Simulation summary

ZnMg2CdS4 [No. 5] by DFT-r2SCAN => cell volume per atom 22.4 Å³ per atom
ZrHf4N4 [No. 87], Na(Hf), 1 of 16 replaced by PET-MAD-S 1.6 (machine-learned potential) => ΔE_sub 1.98 eV